formula & space group & system & theory & result \\
\hline
ordered ZnTe$_{0.75}$Se$_{0.25}$ & P$\bar{4}$3m, No. 215 & P atom occupying a Te lattice site & the study of a defect (r²SCAN+rVV10, against HSE06's band edges) & formation energy of the defect with the Fermi level at mid-gap, under growth conditions that favour it 0.04 eV \\
Ta$_5$B$_6$(081) surface & Cmmm, No. 65 & - & r2SCAN & work function Φ 4.66 eV \\
Mn$_3$Fe(001) surface & Immm, No. 71 & - & r2SCAN & E$_{ads}$(H) from r2SCAN -0.72 eV; CO adsorption energy (r2SCAN) -1.98 eV; r2SCAN adsorption energy of H relative to that of CO 1.26 eV \\
ScIn$_2$(010) surface & Cmmm, No. 65 & sites: 1 & RPA, on RPBE's structures & ΔE_H* (RPA) -0.08 eV \\
wolframite InTaO$_4$ & - & - & derived from HSE06, and from the study of self-trapping (r²SCAN, with the carrier's self-interaction removed), with any spin-orbit correction & calculated energy gap, corrected for any spin-orbit coupling, minus the depth of the self-trapped hole (STH) state measured from the VBM 3.47 eV \\
RaNb$_2$O$_6$(012) surface & P2$_1$/c, No. 14 & - & r2SCAN & surface energy γ 0.81 J m⁻² \\
ZrTe$_4$ & P4/mcc, No. 124 & - & r2SCAN & shear modulus μ 23 GPa; E 55 GPa \\
sinoite (Si$_2$ON$_2$) & - & Co at an interstitial site & the study of a defect (r²SCAN, against HSE06's band edges) & formation energy of the defect with the Fermi level at mid-gap, under growth conditions that favour it 3.22 eV; formation energy of the interstitial with the Fermi level at midgap, referenced to the pure element 3.22 eV \\